Simulation summary

## clean (10-10) face of AlN, reaction NH3(g) → NH2* + H* (dissociative adsorption; NH2 goes to the Al atom and H to the N atom) at two top atoms that surface each other across a trough (bare Al and bare N), surface cell area 1.23 nm²
r²SCAN+rVV10 results
N-Al distance at the transition state (a bond that the reaction forms): 1.92 Å
H-N distance at the transition state (a bond that the reaction forms): 1.33 Å
N-H distance at the transition state (a bond that the reaction breaks): 1.31 Å
lower bound on the transition state's imaginary frequency: 1099 cm-1